DFT results

When a nanosheet of SnCuO2 (biaxial in-plane strain ε = +2.25%) is calculated with PBEsol, the average nearest-neighbor distance is 2.029 Å, the z_max − z_min of the atomic positions is 1.447 Å, the shortest Cu nearest-neighbour distance is 1.956 Å and the maximum first-shell bond length around copper is 1.956 Å.

We ran PBEsol on scandium fluoride (ScF3) in P-3m1, trigonal (remark: doubtful) and found that its average nearest-neighbor distance is 2.098 Å, its a is 3.695 Å, its length of lattice vector c is 4.030 Å and its average Sc-site bond length (8 nearest neighbors) is 2.140 Å.

We ran r2SCAN on CdB4Ge in Pmmm, orthorhombic (at the lattice parameters of CdB4Si) and found that its average nearest-neighbor distance is 2.036 Å and its average Ge-site bond length (12 nearest neighbors) is 2.566 Å.

We ran r2SCAN on AlIn3N2As2 in Cmm2, orthorhombic (at the lattice parameters of In3AlN2P2) and found that its average nearest-neighbor distance is 2.146 Å and its average As-site bond length (4 nearest neighbors) is 2.483 Å.